* crystalline germanium (Fd-3m) with 6.8×10²⁰ cm⁻³ of titanium impurities occupying 1.56% of the lattice sites, host at its undoped r2SCAN lattice constants, with an ordered array of neutral impurities: DFT-r2SCAN (remark: not checked against measurements) calculated lattice-strain contribution to the doping-induced band gap change -0.017 eV
* crystalline silicon (Fd-3m) with 3.9×10²⁰ cm⁻³ of sulfur impurities occupying 0.781% of the lattice sites, host at its undoped r2SCAN lattice constants, with an ordered array of neutral impurities: DFT-r2SCAN (remark: not checked against measurements) calculated lattice-strain contribution to the doping-induced band gap change -0.001 eV